| Crystal | Space group | Method | Result |
|---|---|---|---|
| Mn2C | Pbcn, No. 60 | r2SCAN | bulk modulus 155 GPa |
| FrKSnO3 | C2/c, No. 15 | r²SCAN + spin-orbit coupling | r2SCAN gap with the coupling 2.44 eV |